Simulation summary

| formula | space group | system | functional | result |
|---|---|---|---|---|
| Ba3Sn8Bi | P3m1 | - | TM | DOS near EF (about ±0.4 eV) 0.482 states/eV per atom |
| ZrTiSeTe3 | Pm | Fe substitutional on Ti (FeTi), 25% Fe doping | r2SCAN+rVV10 | DOS near EF (about ±0.4 eV) 0.360 states/eV per atom; spin polarisation of the electronic states near the Fermi level 1.94 %; net spin magnetisation per cell 4.5 μ_B; largest local spin magnetic moment μ_spin 3.582 μ_B |
| VGeO4 | I-4 | - | DFT-PBEsol | DOS near EF (about ±0.4 eV) 0.368 states/eV per atom; spin polarisation of the electronic states near the Fermi level 90.14 %; largest local spin magnetic moment μ_spin 0.739 μ_B |
| BaLa3Ag4 | P4/mmm | - | DFT (r2SCAN) | DOS near EF (about ±0.4 eV) 0.890 states/eV per atom |
| VW2Si6 | C222 | neutral V vacancy, 36-atom cell | DFT (r2SCAN) | DOS near EF (about ±0.4 eV) 0.282 states/eV per atom |
| ordered Zr3In0.5Al0.5 | Pm-3 | neutral Al on the In site (AlIn), 32-atom simulation cell | hybrid DFT (HSE06) | DOS near EF (about ±0.4 eV) 0.904 states/eV per atom |
| Ca2CuO3 | Immm | - | DFT (r2SCAN) | DOS near EF (about ±0.4 eV) 0.123 states/eV per atom |
| Y4HfN5 | I4/m | - | AM05 | DOS near EF (about ±0.4 eV) 0.141 states/eV per atom |
| Ca2Ir4Ga3Al | P-4m2 | - | DFT-PBEsol | DOS near EF (about ±0.4 eV) 0.408 states/eV per atom |
| Cu2HgGeSe2Te2 | Fmm2 | neutral Se on the Ge site (SeGe), 32-atom simulation cell | DFT (r2SCAN) | DOS near EF (about ±0.4 eV) 0.218 states/eV per atom |
| La2Cu4As3P | Amm2 | - | DFT (r2SCAN) | DOS near EF (about ±0.4 eV) 0.356 states/eV per atom; alloy formation enthalpy from the I4/mmm parent compounds LaCu2P2 and LaCu2As2 0.062 meV/atom |
| Sr2RhPtN | P4/mmm | C substitutional on N (CN), substitution level 1/6 | hybrid DFT (HSE06) | DOS near EF (about ±0.4 eV) 0.264 states/eV per atom |